Calculated properties

According to HSE06, an adatom of I on free-standing monolayer h-BN (remark: lacks dispersion, which matters here; such sites, shapes and spins missed their lab check) has a nearest-neighbor I–B distance in charge state -1 of 3.50 Å and an I Bader charge, charge state -1 of -0.91 e.